{"formula": "O/Pt(111) with 3.7 O atoms nm⁻² adsorbed on the originally clean surface", "case": "simulation cell with a 0.80 nm² cross-section parallel to the surface", "xc": "r²SCAN+rVV10", "remark": "from a provisional projection; r2SCAN+rVV10's magnetism here may be an artefact", "mean ICOHP of the intact back bonds to Pt before the modification (surface Pt bonded to 1 O of the added atoms) [eV]": -1.08, "mean ICOHP of the intact back bonds to Pt after the modification (surface Pt bonded to 1 O of the added atoms) [eV]": -0.97}